First-principles data

1. CdHg2ZnS4 in P3m1, on the lattice of MgHg2ZnS4: MS-PBEl computed smallest direct gap 0.526 eV